Computed values

compound & space group & case & measured & theory & remark & formation energy per atom [eV atom⁻¹] \\
\hline
tetragonal Hf2MgZr & P4mm & - & - & HSE06 hybrid DFT & doubtful: it includes the strain energy of another functional's geometry & 0.04 \\
monoclinic AgCd2Cu3Ge2Te8 & C2 & - & - & PET-MAD-S 1.6+D3(BJ) (machine-learned potential) & - & -0.20 \\
monoclinic ordered Sr0.25Ca0.75Ag2 & C2 & - & - & PET-OMAD-S (machine-learned potential) & - & -0.26 \\
trigonal SiSnTe3 & P-31m & - & - & rev-vdW-DF2 & - & -0.15 \\
orthorhombic Ni2SrZn3 & Cmcm & - & - & r2SCAN meta-GGA & - & -0.27 \\
Mg2SeTe & P3m1 & - & - & SevenNet-0 (machine-learned potential) & - & -1.05 \\
hexagonal H3O3Y & - & - & formation enthalpy = -338 kcal/mol & HSE06 hybrid DFT & - & -2.06 \\
tetragonal Ni4P2Yb & P4_2/mnm & - & - & DFT (PBEsol) & - & -0.86 \\
tetragonal NOZr4 & I4_1md & - & - & r2SCAN meta-GGA & doubtful: it includes the strain energy of another functional's geometry & -1.69 \\
hexagonal Co3Ge2Ru3Si & P-62m & - & - & optPBE-vdW & - & -0.07 \\
rhombohedral As12BaGe7 & R-3 & - & - & SCAN+rVV10 & doubtful: it includes the strain energy of another functional's geometry & -0.19 \\
orthorhombic Al2NP & Pmc2_1 & - & - & PET-OMAD-S+D3(BJ) (machine-learned potential) & - & -0.86 \\
monoclinic CGe4Si5 & Cm & - & - & DFT-LDA & doubtful: it includes the strain energy of another functional's geometry & 0.19 \\
triclinic IrNb4Ru5 & P-1 & - & - & DFT (PBEsol) & - & -0.24 \\
monoclinic MoPtSe6V & Cm & two-dimensional structure, layer count 1 & - & r2SCAN+rVV10+SOC & - & -0.49 \\
orthorhombic Br2Cl2Cs2Pt & Pmm2 & - & - & HSE06 hybrid DFT & - & -1.47 \\
YNi4GaAl2 & R-3m & - & - & DFT-LDA & doubtful: it includes the strain energy of another functional's geometry & -0.53 \\
Zr3TiSi4O16 & C2 & - & - & r2SCAN meta-GGA & - & -3.30 \\
monoclinic Hf2MoS5Se5Ti2 & Cm & - & - & r2SCAN meta-GGA & doubtful: it includes the strain energy of another functional's geometry & -1.33 \\
orthorhombic CaCdPd & Pnma & - & - & r2SCAN meta-GGA & - & -0.63 \\
Rh2ZnIn5 & P42/m & - & - & DFT (PBEsol) & - & -0.32 \\
Ag2GeO3 & Cmc21 & - & - & HSE06 hybrid DFT & doubtful: it relaxed to a cell whose proportions differ from the given one's by over 8% & -0.91 \\
Sc2AsSe & P63/mmc & - & - & DFT (PBEsol) & - & -1.61 \\
monoclinic Hf4S & P2/c & - & - & PET-OMat-S (machine-learned potential) & - & -0.54 \\
monoclinic InMg3Zn & C2/m & - & - & DFT (PBEsol) & - & -0.07 \\
monoclinic Cd3MgS2Te4Zn2 & Cm & - & - & PET-OMat-S (machine-learned potential) & - & -0.59 \\
Hf5RhSb2 & I4/mcm & - & - & PET-MAD-S 1.6 (machine-learned potential) & - & -0.62 \\
orthorhombic ordered In0.25Al0.125Ga0.625Sb0.25As0.75 & Fmm2 & - & - & HSE06 hybrid DFT & - & -0.38 \\
triclinic ordered KSbS0.5Te0.5Se & P1 & - & - & PET-OMat-S (machine-learned potential) & - & -0.67 \\
rhombohedral SmTe2Tl & R-3m & - & - & TM & doubtful: it includes the strain energy of another functional's geometry & -0.99 \\
monoclinic ordered TaSe1.75S0.25 & Cm & - & - & PET-MAD-S 1.6 (machine-learned potential) & doubtful: it includes the strain energy of another functional's geometry & -0.94 \\
hexagonal MoPt3 & P6_3/mmc & - & - & r2SCAN+rVV10 & - & -0.25 \\